Calculated properties

AsTaO4 (space group Cmmm), on the lattice of SbTaO4; HSE06@PBE; calculated bandgap energy: 2.73 eV
cinnabar-type mercuric selenide; r2SCAN+D3(BJ); calculated bandgap energy: 1.04 eV [measured: HgSe (F-43m): band gap = 0.0 eV (zero-gap material)]